First-principles data

- monoclinic As2 Sb2 Se3 Te3 (P2/m, #10): r2SCAN50 theoretical energy gap 1.83 eV
- rhombohedral Bi1 Ca2 O6 Sb1 (R-3, #148): HLE17 energy at which optical absorption first reaches 10 per micrometre 3.367 eV, reflectance at 589 nm 13.77 %, refractive index at 589 nm 2.180, extinction coefficient k at 589 nm 0.000, refractive index at 193 nm 2.027, extinction coefficient k at 193 nm 0.969
- hexagonal Al1 Y1 Zn1 (P6_3/mmc, #194), (0001) plane strained biaxially by -3.6%: SG4 theoretical energy gap 0.00 eV
- hexagonal N2 Ti3 Zn1 (P6_3/mmc, #194): PET-MAD-S 1.6 (machine-learned potential) single-crystal elastic constant C44 97.15 GPa, νH 0.250, longitudinal wave speed cL in a polycrystal 7.186 km s⁻¹, transverse elastic wave velocity in the polycrystal 4.151 km s⁻¹, Debye temperature (elastic) 604.4 K
- rhombohedral Bi2 Ca1 O6 Zr1 (R3, #146): SevenNet-0 (machine-learned potential) softest optical mode frequency at q = 0 (negative if unstable) 69.20 cm-1
- RbKCu4Cl4I2 (Pm): HSE06 (remark: doubtful) mh* (harmonic average over directions) 2.528 m_e
- cubic Cu2 O4 Zn1 (Fd-3m, #227): r2SCAN length of lattice vector a 8.282 angstrom, mass density 5.997 g/cm3, mean nearest-neighbour distance 1.960 angstrom
- monoclinic H1 K1 Sn1 (P2_1/m, #11): r2SCAN transverse elastic wave velocity in the polycrystal 1.800 km s⁻¹, Debye temperature (elastic) 197.1 K
- cubic Ag1 Pd2 Zn1 (Fm-3m, #225): LDA volume per atom 14.2 Å³ per atom
- monoclinic As3 Ge1 In1 Zn1 (Cm, #8), (001) plane strained biaxially by -1.5%: HSE06 (remark: doubtful) theoretical direct band gap 0.357 eV
- rhombohedral Ba1 Ca3 Cu2 Rh6 (R3m, #160), -2.4% uniaxial deformation along [0001]: MACE-MPA-0 (machine-learned potential) E_strained − E_unstrained 4.325 meV/atom, longitudinal stress in uniaxial tension (+) or compression (−) -3.125 GPa
- tetragonal Ge1 Si6 Sn1 (I-4, #82), (100) plane strained biaxially by +2.4%: WC (remark: doubtful: the gap is so narrow that the bands may be crossed or inverted) theoretical direct band gap 0.420 eV
- orthorhombic Pt1 Rh1 Ta2 (Cmmm, #65): TPSS electronic density of states near the Fermi level (within about 0.2 eV) 0.678 states/eV per atom, average electron speed at the Fermi level 5.723 10⁵ m/s
- rhombohedral S, (0001) plane strained biaxially by +2.25%: MGGAC mh* (harmonic average over directions) 2.877 m_e
- hexagonal Al2 Ir1 Mg4 Pt1 (P-6m2, #187), (0001) plane strained biaxially by -2%: PET-OMAD-S (machine-learned potential) E_strained − E_unstrained 9.917 meV/atom, average in-plane stress (σxx + σyy)/2 (tensile > 0) -4.676 GPa
- Rb2NbCl6 (Fm-3m): rSCAN enthalpy of formation -1.89 eV/atom [expt.: formation enthalpy -1619 kJ/mol, or -1.864 eV/atom]